* TiFr2Te3O12 in R-3m: DFT (r2SCAN) energy separation ΔE to the next valence band 0.00 eV
* Rh2HfGa in Fm-3m: DFT (r2SCAN) net magnetization 0.1 μB/atom
* C16H28Cl6MnN4 in P-1: r2SCAN+rVV10 B/G ratio 2.38, v_l 4.45 km/s, shear wave velocity 2.31 km/s, average sound velocity 2.58 km/s, Debye temperature 356 K, lower limit of lattice thermal conductivity 1.1 W/(m·K)
* AlTi8Sb2 in C2/m: DFT (r2SCAN) antimony 5p occupation number per atom 3.8, occupied Sb 5p band center relative to the Fermi level -3.74 eV
* Co2BaAsP in I4mm: DFT (r2SCAN) R at λ = 450 nm 34 %, R at λ = 550 nm 39 %, R at λ = 633 nm 41 %, R at λ = 650 nm 41 %
* C12H12N4S2 in P21/c: r2SCAN+rVV10 energy separation ΔE to the next valence band 0.00 eV
* Sr2InAlS5 in Cmc21: DFT (r2SCAN) bulk modulus B 51 GPa
* Zn2MgLa4 in R-3m: DFT (r2SCAN) lanthanum 5d occupation number per atom 2.6, occupied La 5d band center relative to the Fermi level -1.12 eV, lanthanum 4f occupation number per atom 0.1, occupied La 4f band center relative to the Fermi level -0.64 eV, zinc 3d occupation number per atom 9.9, occupied Zn 3d band center relative to the Fermi level -6.96 eV